DFT results

When the reaction SiCl2(g) + Cl* → SiCl3* (insertion in a surface bond) at a surface Si atom on Cl-covered Si(001)-2×1, strained by +3.0% in its plane (2.51 nm² cell) is calculated with r2SCAN+rVV10, the bond distance of the new Si-Si bond in the product state is 2.35 Å and the d(Si-Cl) of the new bond, product is 2.05 Å.